Calculated properties

Formula  System  Method  Remark  Result
amorphous Al3O3N  reaction Al-N + H2O → Al-OH + H-N of one molecule with one Al-N bond, at one 1.78 Å bond picked as typical, with the attacked Al bonded to 2 O and 2 N, and the leaving N to 4 Al at angles of 94°, 110° and 116° to the bond  r2SCAN on r2SCAN+rVV10 geometries  barely checked against measurements; a learned potential made the glass; other bonds change too; probably about 0.2 eV too low, to judge by coupled cluster on molecules; the search is unsure in glasses with a metal; the attacked bond doesn't fully break; a higher saddle may lie on the way  transition-state energy relative to the gas-phase molecule and pristine glass 1.76 eV; activation energy relative to the molecule's lowest-energy state next to the bond 1.15 eV
an O vacancy near the interface of amorphous Al2O3 on amorphous In3GaZn2O8  0.4 Å into the amorphous Al2O3 from interface 2, at a site bonded to 2 Al + 2 Zn  hybrid DFT (HSE06)  one site in one model; one charge is only metastable; a lower structure may be missing; this method missed its lab check; includes rebonding  mass-weighted structural difference between the equilibrium geometries in charge states +2 and 0 18.3 amu^½ Å
(101) surface of α-cristobalite SiO2 with a single-silanol density of 4.9 nm⁻²  etch step (*O)2SiF2 + H2(g) → (*O)SiHF2 + *OH (H2 breaking the Si-O back bond; once the site has reacted with 1 HF), cell area 1.63 nm²  r2SCAN+rVV10  -  ZPE correction to the activation energy from the adsorbed state 0.08 eV; zero-point energy correction to the TS energy with respect to the isolated reactants 0.14 eV; ZPE correction to the reactant adsorption energy 0.06 eV; zero-point term in the energy of reaction, referenced to the separated reactants 0.23 eV
otherwise chlorine-saturated 2×1 silicon (001) surface  band of the symmetric As-Cl stretch of Cl bonded to As (one mode per cell) at the reacting site after the step AsCl3(g) → AsCl2* + Cl* (at the two atoms of one dimer (bare Si and bare Si)), 2.4 nm² surface cell  DFT (PBEsol)  not checked against measurements; the product may have lower forms  I_IR per cell (E ⊥ surface) 13 km/mol
amorphous InGaZnO4 (cooled at 270 K/ps)  Zn atom (bonded to 4 O; to 5 O without the defect; 2.57 Å from the defect) at an O vacancy (charge 0; the missing O was bonded to 2 In and 2 Zn; nearest metals Zn at 1.7 Å, In at 1.9 Å, In at 2.1 Å, Zn at 2.6 Å and Zn at 3.2 Å)  DFT (r2SCAN)  such values missed their lab check; a learned potential made the glass  ⁶⁷Zn quadrupole coupling C_Q (eQV_zz/h) -15.4 MHz; electric-field-gradient (EFG) asymmetry η 0.82
bixbyite In2O3  vacancy–hydrogen complex (V_{O}–H_{i}), net magnetization 1 μB (q = +2), 0 μB (q = +1), metastable geometry for q = +2  hybrid DFT (HSE06)  one charge is never the lowest (negative U); the pair isn't bound at some charges  generalised configuration coordinate offset ΔQ between the +2 and +1 charge states 4.83 amu^½ Å; largest single-atom relaxation between charge states +2 and +1 1.69 Å
the aqueous equilibrium [Fe(H2O)6]³⁺ + C2H4O7P2⁴⁻ ⇌ [Fe(C2H5O7P2)(OH)(H2O)3]⁻ + 2 H2O  ligand, in any protonation state: 1-hydroxyethane-1,1-diphosphonate  LC-ωPBE-D3(BJ)/SMD//B3LYP-D4 with no outer waters  the same calculation in ωB97M-V/SMD missed its lab check; the method's mean absolute error on like measurements is 8.8 log units  base-10 logarithm of the binding constant K at 25 °C 56.5
aqueous complexation of [Sb(OH)3] by C2H4O2 to produce [Sb(C2H3O2)(OH)2(H2O)]  ligand, in any protonation state: acetate  r2SCAN-D4/SMD//B3LYP-D4 with 12 explicit outer waters  not checked against measurements, and ωB97M-V/SMD's mean absolute error on binding constants is 1.8 log units  log K_eq at 25 °C -0.2